crystal & space group & system & functional & remark & result \\
\hline
CCrGaTa & P-6m2, hexagonal & neutral Cr vacancy defect, 32-atom cell, from the pure elements & r2SCAN & - & energy of formation 2.4 eV \\
FeNi4Zn3 & P4/mmm, tetragonal & Ag on the Ni site (next to 4 Fe, 4 Ni and 4 Zn), 25% Ag & r2SCAN & - & a-axis length 2.687 Å; cell parameter along the c axis 13.81 Å; average nearest-neighbor distance at the 12-coordinate dopant site 2.776 Å; atomic volume change ΔΩ/Ω0 7.899 % \\
AlBeInSe4 & I-4, tetragonal & neutral Al antisite on the In site, 56-atom cell, from the pure elements & PBEsol & - & energy of formation -0.7 eV \\
AgRu5Sc6 & Immm, orthorhombic & - & vdW-DF2 & - & DOS within ~0.4 eV of EF 0.569 states/eV per atom \\
NiPY & P63/mmc, hexagonal & - & HSE06 & - & DOS within ~0.4 eV of EF 0.338 states/eV per atom \\
B2CaPt6 (10-11) surface & P6/mmm, hexagonal & 14.4 Å film & HSE06 & - & E_vac − EF 5.0 eV \\
Sr2PdAl & R3m & neutral Al-on-Pd antisite, 28-atom cell, from the pure elements & LDA & doubtful: it includes the strain energy of another functional's geometry & energy of formation 1.1 eV \\
AlCo2Ge & Fm-3m, cubic & neutral Al antisite on the Co site, 32-atom cell & r2SCAN & - & DOS within ~0.4 eV of EF 0.263 states/eV per atom; DOS spin polarization near EF 25.05 %; highest spin magnetic moment among all atomic sites 0.895 Bohr magnetons \\
HInKSb & R3m, rhombohedral & - & LDA & - & electron effective mass 0.05 m₀ \\
HfNi4Si4TiZr & Imm2, orthorhombic & - & PET-OMat-S (machine-learned potential) & - & modulus of rigidity (Hill average) 101.5 GPa; polycrystalline Young's modulus (Hill) 253.8 GPa; highest Γ-point phonon frequency of the simulation cell 417.9 cm⁻¹; energy of mixing ΔE_mix (reference states: Hf2ZrNi4Si4 and Ti2ZrNi4Si4, both in space group Immm) 4.671 meV/atom; Hill-averaged Poisson ratio 0.250; isotropic aggregate VP 6.465 km s⁻¹ \\
Cd7ZnS6Se2 & P3m1 & - & HSE06 & - & calculated largest energy gap near the Fermi level 1.752 eV; calculated ε(lowest unoccupied) − ε(highest occupied) 1.752 eV \\
HfLaNO2 & I212121, orthorhombic & neutral Hf vacancy defect, 30-atom cell & PBEsol & doubtful: the cell isn't fully relaxed & total spin magnetic moment of the cell 4 Bohr magnetons; highest spin magnetic moment among all atomic sites 0.943 Bohr magnetons \\